[PBEsol] Ga2Al2N3P [Pm]: mean distance between the phosphorus site and the 4 closest atoms = 2.241 angstrom
[LDA] Ga3AlP4 [Cm]: mean distance between the phosphorus site and the 4 closest atoms = 2.338 angstrom
[PBEsol] InGa2AlP4 [Cm]: mean distance between the phosphorus site and the 4 closest atoms = 2.407 angstrom
[r2SCAN] GaAl5P6 [Cm]: mean distance between the phosphorus site and the 4 closest atoms = 2.368 angstrom